Computed values

## H4MgO4Zn (No. 10), 2D form, 1 layer
PBE+D3(BJ) results
computed band gap: 2.5 eV